Computed values

Q: What does r2SCAN+rVV10 give for Pb2Li3Cl7 [Cmc21]?
A: The electrons per atom (filled shells, Pb 6s) is 2.0, the band centre from the valence band top (filled shells, Pb 6s) is -5.82 eV, the electrons per atom (filled shells, Pb 6p) is 1.3, the electrons per atom (filled shells, Cl 3p) is 5.6 and the band centre from the valence band top (filled shells, Cl 3p) is -1.83 eV.